DFT results

| compound | system | method | remark | result |
|---|---|---|---|---|
| the reaction MoO2(NH)Cl2* + H* → MoO2(NH)Cl* + HCl* on Mo/N-terminated β-Mo2N(001) | - | optB88-vdW//rev-vdW-DF2 | this method puts whole depositions too far uphill; the program warned about an electronic state | reaction energy E_rxn, non-interacting separate adsorbates 0.79 eV |
| a Si dangling bond (backed by three Si) near the interface of SiO2 on Si(001) | 0.8 Å into the Si from interface 2 | TASK | one site in one model; shallow levels aren't counted | equilibrium charge state at EF = E_VBM of Si 0.00 e; stable charge state at the Si CBM -1 e |